DFT results

Compound	Space group	Functional	Theoretical lowest direct bandgap [eV]
CsNa₂TaTeSe₃	Cm	HSE06	2.541
C5H5Br3GaN	P21/c	DD-RSH-CAM	6.727